When Sn$_{5}$Ba$_{3}$ [Cmcm] (r2SCAN structure, axes b < a < c) is calculated with r²SCAN+SOC, the average Fermi velocity is 3.49 ×10⁵ m/s.

We ran LAK on FeSi-type AlPd (r2SCAN structure) and found that its average Fermi velocity is 6.81 ×10⁵ m/s.

When CaHgPb [P63/mmc] (r2SCAN structure) is calculated with HSE06, the average Fermi velocity is 8.89 ×10⁵ m/s.

When Mg$_{2}$Ba [P6$_{3}$/mmc] (r2SCAN structure) is calculated with LAK, the average Fermi velocity is 4.27 ×10⁵ m/s.

When B2 AuY [Pm-3m] (r2SCAN structure) is calculated with LAK, the average Fermi velocity is 7.66 ×10⁵ m/s.

When LaIrSi [P213] (r2SCAN structure) is calculated with HSE06, the average Fermi velocity is 5.42 ×10⁵ m/s.

When BaMo3Se3 [P63/m] (r2SCAN structure) is calculated with r²SCAN+SOC, the average Fermi velocity is 5.11 ×10⁵ m/s.

We ran HSE06 on GaMgY [P-62m] (r2SCAN structure) and found that its average Fermi velocity is 5.38 ×10⁵ m/s.

We ran PBEsol on Heusler InCu$_{2}$Lu [Fm-3m] (r2SCAN structure) and found that its average Fermi velocity is 7.56 ×10⁵ m/s.

When AlNbNi$_{2}$ [Fm-3m] (r2SCAN structure) is calculated with LAK (remark: the lattice has imaginary phonons at 295 K in one or more functionals), the average Fermi velocity is 3.85 ×10⁵ m/s.

When NiTaAs [Pnma] (r2SCAN structure, axes b < a < c) is calculated with LAK, the average Fermi velocity is 5.21 ×10⁵ m/s.